{"formula": "ordered InP₀.₆Sb₀.₄", "sg": "I4̄m2, tetragonal", "xc": "M06", "calculated energy gap [eV]": 0.63}
{"formula": "BClMg₂N₂", "sg": "C2/c, monoclinic", "xc": "r2SCAN meta-GGA", "calculated energy gap [eV]": 4.04}
{"formula": "As₄Cu₂Mg₂Sr₃", "sg": "P3̄m1, trigonal", "xc": "rev-vdW-DF2", "calculated energy gap [eV]": 0.27}
{"formula": "NbTa₈Zr", "sg": "P1̄, triclinic", "xc": "AM05", "calculated energy gap [eV]": 0.00}